Calculated properties

Q: What does ωB97M-V//ωB97X-D3(BJ) give for gaseous CoO(OH)⁺ (quartet, cation of: hydroxooxocobalt) (remark: the doublet is spin-contaminated, so the true gap may differ much; a ground state's spin is unsure; spin-contaminated)?
A: The relative electronic energy of the doublet state (quartet = 0) is 0.39 eV.